| formula | symmetry | case | theory | result |
|---|---|---|---|---|
| hexagonal Zr$_4$GaSiC$_2$ | No. 187 | - | SG4 | volume 16.2 Å³ per atom |
| rhombohedral YOI (yttrium oxyiodide) | No. 166 | +2.4% biaxial strain in the (0001) plane, other dimensions held | HSE06+D3(BJ) | computed band gap 3.46 eV |